Calculated properties

reaction HCOOH* → HCO* + OH* on Ru(0001) precovered with 1.3 dmpd per nm², 1.59 nm² cell, dmpd: 2,4-dimethylpentadienyl; rev-vdW-DF2; length of the breaking C-O bond in the transition state: 1.93 Å; magnitude of the imaginary frequency at the transition state in the rigid-slab approximation: 297 cm-1; net Bader charge of the adsorbate at the transition state: -0.80 e; E_ZPE(TS) − E_ZPE(IS): -0.04 eV
α-quartz SiO2 (P3221), N on O's site next to S on O's site, charge 0, spin 1/2, about C1 symmetry, nucleus: Si with 3 O at 1.61 to 1.62 Å and 1 N at 1.69 Å, 1.69 Å from the atom with the most spin; HSE06; ∫(ρ↑ − ρ↓) dV over the atom's Voronoi cell: 0.008 electrons; s contribution to the site's PAW-sphere spin magnetisation: -0.004 electrons; integrated p spin density inside the atomic PAW sphere: -0.005 electrons; d-projected spin magnetization within the atom's PAW sphere: 0.008 electrons
single Ge impurity atom in amorphous BN with sp² bonding, charge state q = +2, electron chemical potential at midgap, average over the cells' most stable sites; PBEsol on r2SCAN geometries (remark: not checked against measurements; the glass is a bond-switching model; the glass settled further in some cells); E_sol (ref. bulk Ge): 0.69 eV; solution energy relative to an isolated Ge atom: -3.46 eV
isolated W adatom on Zn(0001) at an A step (square microfacet); RPBE (remark: the same calculation in r2SCAN+rVV10 missed its lab check on metal adatoms; the adatom is metastable, as it's lower once it enters or rearranges the surface; the adatom is partly embedded, or the surface buckles under it; probably depends on the cell's size); adsorption energy at the base of the step, with respect to an isolated atom (negative means binding): -4.597 eV
alpha-Al2O3 (R-3c), Pd on Al's site, charge 0, spin 1/2, about C1 symmetry, nucleus: Al with 6 O at 1.85 to 1.98 Å, 2.81 Å from the atom with the most spin; HSE06 (remark: the isotropic part lacks core polarization); ²⁷Al principal hyperfine constant Aii (smallest in magnitude): -3.80 MHz; intermediate-magnitude principal component of A(²⁷Al): -5.44 MHz; largest-magnitude principal value of the ²⁷Al hyperfine tensor: -5.84 MHz
first transition state for hydrolysis of the Si-O bond of the SiO2 cluster model Si(OH)2F-OSiH3 in aqueous solution, no further explicit waters, etchant at 1 mol/L, associative path; at this point: Si-O forms; B3LYP-D4/C-PCM; Si-O bond distance (bond to the leaving group): 1.623 Å; magnitude of the imaginary vibrational frequency: 139 cm-1; length of the forming Si–O bond: 2.331 Å; angle between the forming bond and the leaving-group bond: 80 deg
beta-Ga2O3, defect pair of Mg incorporated on the Ga sublattice and Al incorporated on the Ga sublattice (Mg_Ga–Al_Ga), charge-state-specific ground-state geometry; HSE06 (remark: not checked against measurements); relaxation volume ΔV_rel of the 0 charge state: 0.5 Å³
amorphous indium-zinc oxide (2:1 In:Zn), Zn atom (bonded to 5 O at 2.03 to 2.25 Å) (the lower in coupling of 2 such), defect-free, melt-quenched sample 5; r2SCAN with semicore states (remark: such values missed their lab check; a learned potential made the glass); ⁶⁷Zn quadrupolar coupling constant C_Q: 15.5 MHz
non-crystalline In–Ga–Zn oxide with [In]:[Ga]:[Zn] = 2:1:3, O atom (bonded to 1 In and 3 Zn; 2.90 Å from the defect) at two interstitial H from a split H2 (charge 0; as one H on metal and a hydroxyl; the metals nearest to either H are Zn at 1.7 Å, Zn at 1.8 Å, Zn at 2.2 Å, In at 2.6 Å and In at 2.8 Å); LAK on r2SCAN geometries (remark: such values missed their lab check; a learned potential made the glass); C_Q (e²qQ/h) of ¹⁷O: -1.47 MHz
BPSG (Si28B6P4O75 model, Si:B:P = 14:3:2), reaction Si-O + HCl → Si-Cl + H-O of one molecule with one Si-O bond, for one representative 1.6 Å Si–O bond, attacked Si coordinated by 4 O, leaving O by 2 Si, Si–O–Si angle 138°; r2SCAN+rVV10 (remark: the glass is a bond-switching model); ZPE correction to the energy of the reactant complex (relative to the isolated molecule and pristine glass): 0.06 eV
CuAu-I ordered In0.5Ga0.5As (P-4m2), Rh incorporated on the Ga sublattice (Rh_Ga), spin-polarized, total moment 1 μB at charge state +1 and 2 μB at charge state 0; r2SCAN + one-dimensional multiphonon theory with HSE06 coupling (remark: the spin is unsure; from an extrapolated curve; such values missed their lab check badly, and real capture can be far faster); direct nonradiative multiphonon hole capture cross section at room temperature, initial charge state 0: 2.8e-14 cm²
ordered Hf0.5Zr0.5O2 (Pc), defect pair of Ta incorporated on the Hf sublattice and La incorporated on the Zr sublattice (Ta_Hf–La_Zr), ordered alloy, lowest-energy configuration for each charge state; HSE06 (remark: not checked against measurements); lowest eigenvalue of the elastic dipole tensor in charge state 0 (positive for lattice expansion): 10.7 eV; median of the three elastic dipole tensor eigenvalues for the defect with charge 0 (positive when the crystal tends to expand): 12.0 eV; P1 in the 0 charge state (elastic dipole principal values ordered P1 ≥ P2 ≥ P3, positive for dilatation of the crystal): 19.2 eV